Simulation summary

Compound	System	Functional	Remark	Added area-specific resistance vs. the undoped boundary [fΩ m²]	Resistance-area product [fΩ m²]	Average probability of electron reflection [%]	Landauer–Büttiker conductance per unit area [×10¹⁵ S/m²]
Sn-decorated Σ3(112)/[11̄0] STGB in fcc-Rh	substitutional solute on the Rh site, 2.83 atoms nm⁻²	PBEsol + Landauer transport	the same calculation in r2SCAN missed its lab check on pure metals' clean boundaries; may not be converged	0.116	0.501	53.5	1.068